Calculated properties

| crystal | space group | case | method | result | observed |
|---|---|---|---|---|---|
| A15 Zr3Au | Pm-3n | - | SCAN | lattice constant a 5.482 Å | a = 5.482 Å (A15) |
| yttrium aluminum garnet (YAG) | - | on the r2SCAN structure | CAM-B3LYP | computed band gap 9.59 eV | band gap = 6.5 eV |
| Pb2Nb2O15Se4 | C2/c, no. 15 | - | r²SCAN+rVV10 | cohesive energy 4.80 eV per atom | - |
| K | Im-3m | - | LDA | longitudinal speed of sound 2.53 km/s; transverse speed of sound 1.20 km/s; Debye temperature 93.5 K | longitudinal speed of sound = 2600 m/s, transverse speed of sound = 1230 m/s (bcc), Debye temperature = 91 K (low-temperature value) |